Simulation summary

Calculations on a surface Ni atom (bonded to H and 4 Si, and to C and B of the adsorbate; 0.2 Å above the adsorbate-free surface's top heavy atom) beside intact adsorbed BMe3 on clean NiSi(010) (Pnma setting, b the shortest axis) (surface coverage 0.89 nm⁻²) with r2SCAN ΔSCF on r2SCAN+rVV10 geometries (remark: its lab check passed, but had no case like this; the thin slab distorts; the surface is metastable, as it has a lower form; its calibration, in a metal, may not carry over) yield a BE(Ni 2p3/2) relative to the Fermi edge with single-line experimental calibration of 853.15 eV. Calculations on a surface Ni atom (bonded to H and 9 Ni, and to C of the adsorbate; level with the adsorbate-free surface's top heavy atom; one of 2 alike) beside the adsorbed product of the step ZnEt2 → ZnEt* + Et* on bare Ni(111) (coverage 1.20 per nm²) with r2SCAN ΔSCF on r2SCAN+rVV10 geometries (remark: its lab check passed, but had no case like this; its calibration, in a metal, may not carry over; the product may have lower forms; about the mean of a spin-split line) yield a BE(Ni 2p3/2) relative to the Fermi edge with single-line experimental calibration of 851.99 eV.